First-principles data

SevenNet-l3i5 (machine-learned potential) predicts that CsCaCO3F (space group P-6m2) has a shear modulus (Hill average) of 19.50 GPa, a Young's modulus (Hill average) of 51.74 GPa, an elastic constant C11 of 76.42 GPa, an elastic constant C12 of 35.39 GPa, an elastic constant C13 of 36.41 GPa and an elastic constant C33 of 78.60 GPa.

SevenNet-l3i5 (machine-learned potential) gives Mn2GeS4 (space group No. 121) (remark: doubtful: it relaxed to a cell whose proportions differ from the given one's by over 8%) a shear modulus (Hill average) of 13.17 GPa, a Young's modulus (Hill average) of 35.73 GPa, a Poisson's ratio (Hill average) of 0.356, a longitudinal speed of sound in a polycrystal of 4.379 km/s, a transverse speed of sound in a polycrystal of 2.070 km/s and an elastic Debye temperature of 240.5 K.

MACE-MPA-0+D3(BJ) (machine-learned potential) predicts that LiAgIn2SeS3 (space group No. 1) has a shear modulus (Hill average) of 14.15 GPa, a Young's modulus (Hill average) of 38.55 GPa, a highest zone-centre vibration of the computed cell of 391.7 cm⁻¹, an energy of mixing from LiAgIn2S4 and LiAgIn2Se4 in the I-4 structure of 2.094 meV/atom, a Poisson's ratio (Hill average) of 0.362 and a longitudinal speed of sound in a polycrystal of 3.815 km/s.

PET-OMAD-S (machine-learned potential) predicts that In2Ga3P3As2 (space group No. 160) has a shear modulus (Hill average) of 33.60 GPa, a Young's modulus (Hill average) of 86.12 GPa, an elastic constant C11 of 115.5 GPa, an elastic constant C12 of 42.88 GPa, an elastic constant C13 of 35.26 GPa and an elastic constant C33 of 134.6 GPa.

SevenNet-0 (machine-learned potential) predicts that YSc3C2Te2 (space group P3m1) has a shear modulus (Hill average) of 49.50 GPa, a Young's modulus (Hill average) of 125.5 GPa, an elastic constant C11 of 145.0 GPa, an elastic constant C12 of 61.22 GPa, an elastic constant C13 of 58.01 GPa and an elastic constant C33 of 168.6 GPa.

PBEsol predicts that Ba2AsCl (space group No. 123) has a shear modulus (Hill average) of 19.90 GPa, a Young's modulus (Hill average) of 49.99 GPa, an elastic constant C11 of 55.33 GPa, an elastic constant C12 of 29.43 GPa, an elastic constant C13 of 9.36 GPa and an elastic constant C33 of 104.1 GPa.

MACE-MPA-0 (machine-learned potential) gives Sc2Ga (space group No. 139) a shear modulus (Hill average) of 31.55 GPa, a Young's modulus (Hill average) of 81.62 GPa, an elastic constant C11 of 103.4 GPa, an elastic constant C12 of 24.27 GPa, an elastic constant C13 of 65.00 GPa and an elastic constant C33 of 95.39 GPa.

PET-OMAD-S (machine-learned potential) gives Hg4S3Te (space group R3m) a shear modulus (Hill average) of 12.55 GPa, a Young's modulus (Hill average) of 34.82 GPa, an elastic constant C11 of 72.75 GPa, an elastic constant C12 of 43.22 GPa, an elastic constant C13 of 36.39 GPa and an elastic constant C33 of 86.34 GPa.

PET-MAD-S 1.6 (machine-learned potential) gives Hg2SiTe4 (space group I-42m) a shear modulus (Hill average) of 11.62 GPa, a Young's modulus (Hill average) of 30.16 GPa, an elastic constant C11 of 35.32 GPa, an elastic constant C12 of 14.68 GPa, an elastic constant C13 of 22.75 GPa and an elastic constant C33 of 34.36 GPa.

PBEsol predicts that RbInO2 (space group R-3m) has a shear modulus (Hill average) of 48.22 GPa, a Young's modulus (Hill average) of 123.7 GPa, an elastic constant C11 of 175.4 GPa, an elastic constant C12 of 71.54 GPa and an elastic constant C13 of 47.40 GPa.

PET-MAD-S 1.6 (machine-learned potential) gives Zn3CdAl2P2N8 (space group P1) a shear modulus (Hill average) of 95.61 GPa, a Young's modulus (Hill average) of 244.7 GPa, a Poisson's ratio (Hill average) of 0.280, a longitudinal speed of sound in a polycrystal of 7.792 km/s, a transverse speed of sound in a polycrystal of 4.309 km/s and an elastic Debye temperature of 646.4 K.

MACE-MPA-0 (machine-learned potential) gives VWRhPd (space group No. 47) a shear modulus (Hill average) of 105.4 GPa, a Young's modulus (Hill average) of 274.8 GPa, a Poisson's ratio (Hill average) of 0.304, a longitudinal speed of sound in a polycrystal of 5.428 km/s, a transverse speed of sound in a polycrystal of 2.882 km/s and an elastic Debye temperature of 393.0 K.